Computed values

compound; theory; result
PbI2(0001) [P6_3mc] covered by Mo(110) [Im-3m], lattice match 2; r2SCAN+rVV10; "shortest distance across 2.77 Å; interface dipole 0.299 eV"
YScO3(100) [Pnma] covered by Al(110) [Fm-3m], lattice match 2; r2SCAN+rVV10; "shortest distance across 1.80 Å; interface dipole 1.12 eV"
FeSi2(110) [Cmce] covered by Ag2F(01-11) [P-3m1]; r2SCAN+rVV10; "shortest distance across 1.64 Å; interface dipole -0.401 eV"
Gd3GaO6(110) [Cmc2_1] covered by Mo(110) [Im-3m]; r2SCAN+rVV10; "shortest distance across 2.07 Å; interface dipole 2.14 eV"
NaMgAs(001) [P4/nmm] covered by Ru(10-10) [P6_3/mmc]; r2SCAN+rVV10; "shortest distance across 2.64 Å; interface dipole 3.41 eV"
NaTmS2(10-14) [R-3m] covered by TaN(10-11) [P-6m2]; r2SCAN+rVV10; "shortest distance across 2.47 Å; interface dipole 1.26 eV"
SrCaGe(100) [Pnma] covered by Ti(0001) [P6_3/mmc]; r2SCAN+rVV10; "shortest distance across 2.67 Å; interface dipole 3.01 eV"
RbI(110) [Fm-3m] covered by NiSi2(110) [Fm-3m], lattice match 3; r2SCAN+rVV10; "shortest distance across 2.89 Å; interface dipole 1.43 eV"
LiAlSi(110) [F-43m] covered by TaB(010) [Cmcm]; r2SCAN+rVV10; "shortest distance across 2.26 Å; interface dipole 0.0226 eV"
YPO4(110) [I4_1/amd] covered by Mo(100) [Im-3m]; r2SCAN+rVV10; "shortest distance across 2.18 Å; interface dipole 0.292 eV"
LiI(100) [Fm-3m] covered by Ti(10-10) [P6_3/mmc]; r2SCAN+rVV10; "shortest distance across 2.88 Å; interface dipole 1.32 eV"
La2O2Te(103) [I4/mmm] covered by LaPd3(110) [Pm-3m]; r2SCAN+rVV10; "shortest distance across 2.13 Å; interface dipole 1.20 eV"
Fm-3m Pt(111) on R-3m NaRhO2(0001), fit 2; r2SCAN+rVV10; "shortest distance across 2.76 Å; interface dipole 3.85 eV"
Fm-3m Al(111) on Fd-3m LaPt2(111); r2SCAN+rVV10; shortest distance across 2.49 Å
AlInP2(100) [P-4m2] [zincblende (110)] covered by WP2(111) [Cmc2_1]; r2SCAN+rVV10; "shortest distance across 2.15 Å; interface dipole -0.138 eV"
YPtSb(110) [F-43m] covered by TiSe(10-10) [P6_3/mmc]; r2SCAN+rVV10; "shortest distance across 2.63 Å; interface dipole 0.424 eV"